Simulation summary

PBE0-D3(BJ) run on gaseous AlMe3(CO) finished: shortest Al-C distance (centre to ligand) = 1.973 Å, longest Al-C distance (centre to ligand) = 2.212 Å, intrinsic atomic orbital charge on the central Al = 0.98 e, Bader charge on the central Al = 2.33 e
HSE06 (partly with r2SCAN force constants) + T-matrix and Boltzmann transport run on zinc blende GaAs, gallium-site tantalum, neutral defect with 2 unpaired electrons, concentration 1 × 10²⁰ cm⁻³ (remark: the same calculation in r2SCAN missed its lab check; leaves out scattering by the defect's spin or reorientation; from a small supercell, whose images affect the defect strongly) finished: mean phonon-defect scattering rate (0.5 THz) = 0.053 ns⁻¹, mean phonon-defect scattering rate (1 THz) = 1.2 ns⁻¹, mean phonon-defect scattering rate (1.5 THz) = 17 ns⁻¹, mean phonon-defect scattering rate (2 THz) = 93 ns⁻¹, mean phonon-defect scattering rate (3 THz) = 37 ns⁻¹, mean phonon-defect scattering rate (4 THz) = 8.3 ns⁻¹
scalar-relativistic r2SCAN run on isolated neutral Ar–Sc diatomic system, lowest electronic state found, positive when Sc carries the partial positive charge finished: dipole moment (0.5 Å apart) = 3.17 D, dipole moment (0.6 Å apart) = 0.41 D, dipole moment (0.7 Å apart) = 0.54 D, dipole moment (0.8 Å apart) = 0.97 D, dipole moment (0.9 Å apart) = 1.04 D, dipole moment (1 Å apart) = 0.88 D
r2SCAN run on m-phase HfO2 (P21/c) with a silicon content of 6.25% of all cations, fully relaxed Hf30Si2O64 supercell, one special quasi-random structure (remark: not checked against measurements) finished: shortest edge of the pseudocubic cell = 5.108 Å, middle edge of the pseudocubic cell = 5.119 Å, longest edge of the pseudocubic cell = 5.342 Å
r2SCAN-D4//ωB97X-D3(BJ) run on gas-phase dissociative ionization e⁻ + SnH3(tBu) → SnH2(tBu)⁺ + H + 2 e⁻ (remark: not checked against measurements) finished: thermochemical threshold energy at 0 K = 10.00 eV
HSE06 run on bixbyite In2O3 (Ia-3), Cr on In's site, on the In site with 6 O neighbours at a mean 2.19 Å, net spin 1 μB at charge +2 and 2 μB at charge +1 (remark: the host also self-traps holes; such barriers missed their lab check, and real ones can be far lower) finished: classical capture barrier from the configuration-coordinate curves (hole capture at charge +1) = 0.06 eV, Marcus capture barrier (hole capture at charge +1) = 0.06 eV
ωB97X-D3(BJ) run on transition state of the gas-phase oxidative addition Ir(acac)(CO)2 + CH3OH → IrH(CH3O)(acac)(CO)2, singlet path; acac: acetylacetonate finished: magnitude of the imaginary frequency = 1382 cm-1, total Hirshfeld charge on the first reactant's atoms = 0.08 e
PBEsol ΔSCF on r2SCAN+rVV10 geometries run on H/Ru(0001) (1 ML, fcc hollow), N atom (bonded to H, C and N) of intact adsorbed 1,2,4-triazole, adsorbate coverage of 0.99 per nm² (remark: its lab check passed, but had no case like this) finished: core-level N 1s binding energy (from the Fermi level, calibrated to one measured line) = 401.29 eV